Calculated properties

amorphous InGaZnO4 generated with a cooling rate of 3 K/ps, O atom (bonded to 1 In, 1 Ga and 1 Zn; 3.85 Å from the defect) at interstitial H (charge -1; as H on metal; nearest metals Zn at 1.8 Å, Zn at 2.0 Å, Ga at 2.0 Å, Ga at 2.8 Å and Zn at 3.1 Å) by r2SCAN meta-GGA (remark: not checked against measurements; a learned potential made the glass; usually not the lowest form at this charge; without the cell's charged background, about 0.2 eV higher per unit of positive charge; with the core hole its sign may differ) => initial-state O 1s binding-energy shift (relative to its element's mean in the defect-free film) -0.66 eV, initial-state O 1s binding-energy shift (relative to the same atom without the defect) -0.22 eV